DFT results

[DFT (r2SCAN)] Lu3O4Br [P4/mmm]: softest optical mode frequency at q = 0 (negative if unstable) = -48.27 1/cm, mean high-frequency relative permittivity = 4.152, long-wavelength refractive index n_∞ averaged over polarisation directions = 2.038, birefringence n_∥ − n_⊥ relative to the optic axis = -0.172
[MACE-MPA-0 (machine-learned potential)] cadmium magnesium oxide (CdMg4O5) [I-4m2]: softest optical mode frequency at q = 0 (negative if unstable) = 76.44 1/cm